crystal  case  method  remark  solution energy with a gas-phase Co atom as reference [eV]
an extra Co atom in amorphous silicon oxycarbide with 9% C and no H  charge -1, Fermi level at mid-gap, mean over cells' lowest sites  HSE06 on r²SCAN geometries  not checked against measurements; the glass is a bond-switching model  -0.44